Computed values

LDA gives intermetallic Mo2NiPt (Pmm2) (at 6 GPa) a DOS near EF (about ±0.2 eV) of 0.794 states/eV per atom and a mean magnitude of the group velocity on the Fermi surface of 3.413 10⁵ m/s.

MACE-MPA-0 (machine-learned potential) predicts that the barium gold gallium germanide Ba2Au4GaGe3 (P-4m2) has a volume of 24 Å3/atom.

TASK gives C2H6Zn (P2_1/c) (at 8 GPa) a direction-averaged hole mass mh (harmonic mean) of 1.427 m_e.

PBEsol+DMFT gives Rb2CoF4 (I4/mmm) (+2% uniaxial strain along [110], other dimensions held) a largest persistent d-electron local moment in the paramagnet of 2.933 μ_B and a largest unscreened (instantaneous) d-shell local moment of 2.945 μ_B.

PET-OMat-S (machine-learned potential) gives Ag2Ga2SSe3 (P1) (P1 order with 50% unlike pairs) a volume of 25 Å3/atom.

MVS predicts that the strontium tin titanium oxide SrSn3Ti4O12 (Amm2) (remark: doubtful) has a direction-averaged hole mass mh (harmonic mean) of 0.838 m_e.

r2SCAN+rVV10 gives ordered Sn0.5Ge0.5Se2 (C2/m) (remark: doubtful: two programs disagree under rev-vdW-DF2) a volume of 25 Å3/atom.

LAK gives Al6AsP5 (Cm) (+1% uniaxial strain along [001]) a direction-averaged hole mass mh (harmonic mean) of 0.383 m_e.

PET-OMat-S (machine-learned potential) predicts that ordered TiNiGe0.25Si0.75 (Pm) (-0.5% uniaxial strain along [100]) has an energy difference ΔE with respect to the unstrained lattice of 0.189 meV per atom and a longitudinal stress in uniaxial tension (+) or compression (−) of -0.904 GPa.

r2SCAN predicts that the scandium indium nitride Sc4In3N7 (I4/mmm) (-1% biaxial strain in the (001) plane) has an average electron effective mass of 0.33 m_e.

HSE06 gives ordered Ge0.5Si0.5C (R3m) (at 4.5 GPa) a calculated energy band gap of 0.0 eV.

r2SCAN+D3(BJ) gives C16H12N8Se2 (P-1) (at 1.5 GPa) a volume of 10 Å3/atom.